First-principles data

Within DFT-r2SCAN, orthorhombic HfTi3O8 [Immm, orthorhombic] (+1.5% uniaxial deformation along [010], cell otherwise fixed) (remark: doubtful) is found to have an electron effective mass of 1.13 m_e.
Within PBEsol+D3(BJ), trigonal MgAl2SiO6 [P-3m1, trigonal] ((0001) in-plane biaxial strain of +3%, no out-of-plane cell relaxation) is found to have an electron effective mass of 0.42 m_e.
Within DFT (LDA), monoclinic InGa2AlO6 [Cm, monoclinic] (+2% uniaxial deformation along [001], cell otherwise fixed) is found to have an electron effective mass of 0.23 m_e.
α-cristobalite SiO2 ([110] axis strained uniaxially by +2%) was studied in DFT-r2SCAN, where its electron effective mass equals 0.55 m_e. Measurements on SiO2 (amorphous) find an electron mass of 0.5 m_e (film, tunnelling effective mass, thermally grown thin oxide, Fowler-Nordheim tunnelling).
orthorhombic MgSiN2 was studied in DFT-PBE, where its electron effective mass equals 0.35 m_e.
rhombohedral CdPO3 [R3, rhombohedral] ([0001] axis strained uniaxially by +1.2%) was studied in DFT-PBE, where its electron effective mass equals 1.54 m_e.
Within LAK, calcite CaCO3 [R-3c, rhombohedral] ([1-100]–[0001] shear strain: +1.5%) (remark: doubtful) is found to have an electron effective mass of 1.62 m_e.
Within vdW-DF, orthorhombic Sn2S3Se [Imm2, orthorhombic] ([100] axis strained uniaxially by +2.4%) is found to have an electron effective mass of 0.42 m_e.
cubic SrZrO3 [Pm-3m, cubic] was studied in SCAN, where its electron effective mass equals 0.51 m_e.
tetragonal GeS2 [I-42d] (-1.5% biaxial strain in the (110) plane, other dimensions held) was studied in PBE+D3(BJ), where its electron effective mass equals 0.65 m_e.
Within PBE+D3, tetragonal CdSn3O4 [P4mm, tetragonal] is found to have an electron effective mass of 0.93 m_e.
tetragonal MgGeP2 [I-42d, tetragonal] was studied in DFT-PBEsol, where its electron effective mass equals 0.35 m_e.